Computed values

[optB88-vdW//r²SCAN+rVV10] pristine Ru(0001), reaction [C2F3O2]* + HfCl4 → Cl* + [C2F3O2]HfCl3* at a full inhibitor layer of CF3COOH (bound by CF3COOH → C2O2F3* + ½ H2; 6.3 per nm²), 1.57 nm² cell (remark: not checked against measurements; a higher saddle may lie on the way; from a constrained structure, not a true saddle): energy of the transition state with respect to the separated reactants = 1.72 eV, Ea from the adsorbed state = 2.16 eV